r2SCAN run on near-interfacial V_O defect containing 2 added F atoms, a-Hf0.5Zr0.5O2 on a-SiO2, 1.2 Å into the amorphous Hf0.5Zr0.5O2 from interface 1 (remark: one site in one model; a nearby site is lower; a lower state of another sort isn't counted; a lower structure may be missing; includes a wider rearrangement of the stack; not checked against measurements) finished: energy released on binding 2 free F atoms, for EF = E_VBM of amorphous Hf0.5Zr0.5O2 = 6.34 eV, energy released on binding 2 free F atoms, for EF at mid-gap of amorphous Hf0.5Zr0.5O2 = 10.56 eV